Simulation summary

[r2SCAN+rVV10 with HSE06 band edges] Sc2GeTe4 in C2/m, Mn atom occupying a Ge lattice site (MnGe), in the growth that favours it most (remark: Its formation energy is below zero at every Fermi level, so either the crystal takes up this defect in bulk, or a competing phase that would limit it isn't listed): defect formation energy E^f for a mid-gap Fermi level = -0.16 eV
[r2SCAN with HSE06 band edges] Sr2NbN3 in C2/c, Ti atom occupying a Nb lattice site (TiNb), in the growth that favours it most: defect formation energy E^f for a mid-gap Fermi level = 0.44 eV
[r2SCAN with HSE06 band edges] barium orthogermanate (Ba2GeO4) in P21/c, Al atom occupying a Ge lattice site (AlGe), in the growth that favours it most (remark: further charges may be stable): defect formation energy E^f for a mid-gap Fermi level = -0.42 eV
[r2SCAN with HSE06 band edges] baddeleyite (zirconia), Ta interstitial (Ta_i), in the growth that favours it most (remark: further charges may be stable): defect formation energy E^f for a mid-gap Fermi level = 1.16 eV
[r2SCAN with HSE06 band edges] NASICON-type NaHf2(AsO4)3, Nb atom occupying a Hf lattice site (NbHf), in the growth that favours it most: defect formation energy E^f for a mid-gap Fermi level = 0.36 eV
[r2SCAN with HSE06 band edges] Gd2S3-type yttrium oxide in Pnma, La atom occupying an Y lattice site (LaY), site 4c at 0.18 0.25 0.2, in the growth that favours it most (remark: further charges may be stable): defect formation energy E^f for a mid-gap Fermi level = 0.55 eV
[r2SCAN with HSE06 band edges] La3CoWO6S3 in P63/m, Nb atom occupying a W lattice site (NbW), in the growth that favours it most (remark: further charges may be stable): defect formation energy E^f for a mid-gap Fermi level = -0.17 eV
[r2SCAN with HSE06 band edges] La4SiO8 in Pnma, native Si interstitial (Si_i), in the growth that favours it most (remark: further charges may be stable): defect formation energy E^f for a mid-gap Fermi level = 0.93 eV
[r2SCAN with HSE06 band edges] Ba2MgGa2P4 in C2/m, Gd atom occupying a Ba lattice site (GdBa), in the growth that favours it most: defect formation energy E^f for a mid-gap Fermi level = 1.22 eV
[r2SCAN with HSE06 band edges] Al4GeO8 in C2/m, Ga atom occupying a Ge lattice site (GaGe), in the growth that favours it most (remark: further charges may be stable): defect formation energy E^f for a mid-gap Fermi level = 0.18 eV
[r2SCAN with HSE06 band edges] corundum-type Mg4Nb2O9, Nb on the Mg site (NbMg), site 4d at 1/3 2/3 0.31, in the growth that favours it most: defect formation energy E^f for a mid-gap Fermi level = -2.12 eV
[r2SCAN with HSE06 band edges] Sr2TiO3F2 in P4/nmm, Nb on Ti's site, in the growth that favours it most (remark: further charges may be stable): defect formation energy E^f for a mid-gap Fermi level = -0.94 eV
[r2SCAN with HSE06 band edges] Ag2ScInO4 in P-3m1, Mg atom occupying an In lattice site (MgIn), in equilibrium with the phases into which the crystal would decompose (remark: further charges may be stable): defect formation energy E^f for a mid-gap Fermi level = 0.46 eV
[r2SCAN with HSE06 band edges] strontium titanate (SrTiO3) in P4mm, Cl atom occupying an O lattice site (ClO), site 1b at 0.5 0.5 0.02, in the growth that favours it most (remark: further charges may be stable; By its imaginary polar vibration the perfect crystal would distort at 0 K, and these numbers are for the undistorted form): defect formation energy E^f for a mid-gap Fermi level = 0.78 eV
[r2SCAN with HSE06 band edges] TiSi2O6 in C2/c, Mn on Ti's site, in the growth that favours it most (remark: further charges may be stable): defect formation energy E^f for a mid-gap Fermi level = 0.77 eV
[r2SCAN with HSE06 band edges] MgSnO3 in R3c, V on Sn's site, in the growth that favours it most: defect formation energy E^f for a mid-gap Fermi level = -0.19 eV